DFT results

wolframite-type scandium tantalate, uniaxial [010] strain of -3%
functional: GW (G₀W₀@HSE06)
computed bandgap energy: 6.44 eV

BaCaPd2Al4 (Amm2)
functional: BEEF-vdW
average volume per atom: 22.9 Å³/atom

HfTa2C2 (Immm)
functional: r²SCAN+SOC
average volume per atom: 13.6 Å³/atom

BaPtIrGe2 (I-4m2)
functional: HSE03+SOC
average volume per atom: 21.8 Å³/atom

TiMo3 (Immm)
functional: LDA
computed bandgap energy: 0.00 eV

Hf3NbTa4Ge4 (Amm2)
functional: HSE06
remark: doubtful: the cell and its end members may not have kept one structure
enthalpy of mixing ΔH_mix from the I4/mmm end members HfTaGe and NbTaGe: -14.41 meV atom⁻¹

AgZrRuRh (F-43m)
functional: rSCAN
average volume per atom: 16.3 Å³/atom

ZrAgGa (P6_3/mmc)
functional: HSE06
mean density of states in a window of roughly ±0.4 eV centred on EF: 0.577 states/eV per atom

YPd2Ga (P6_3/mmc), 9 GPa
functional: vdW-DF3-opt1
average volume per atom: 17.1 Å³/atom

LaAuGa2 (R-3m)
functional: WC
mean density of states in a window of roughly ±0.2 eV centred on EF: 0.490 states/eV per atom
mean Fermi speed: 5.429 10⁵ m/s

diyttrium carbide electride
functional: r2SCAN
mean density of states in a window of roughly ±0.2 eV centred on EF: 0.760 states/eV per atom
mean Fermi speed: 2.259 10⁵ m/s
Voigt–Reuss–Hill shear modulus: 31.14 GPa
modulus of elasticity (Hill average): 80.81 GPa
elastic stiffness constant C11: 152.3 GPa
elastic stiffness constant C12: 49.01 GPa

Nb4WC2N3 (P-6m2)
functional: mBEEF
average volume per atom: 10.7 Å³/atom

Hf4PtPd (P4/mmm), -1.2% uniaxial strain along [001]
functional: r2SCAN
remark: without LO-TO splitting
highest phonon wavenumber at q = 0 (without LO–TO splitting): 178 cm⁻¹

Rb2NaIrCl6 (I4/m)
functional: HSE06
bulk modulus K: 22 GPa

YCuSe2 (Pnma)
functional: PBEsol
directional harmonic mean hole mass ⟨1/mh*⟩⁻¹: 0.357 m0
Voigt–Reuss–Hill shear modulus: 22.39 GPa
modulus of elasticity (Hill average): 59.97 GPa
longitudinal sound velocity vl (polycrystalline): 4.009 km/s

LaYTa2O8 (C2)
functional: LAK
computed direct band gap: 4.953 eV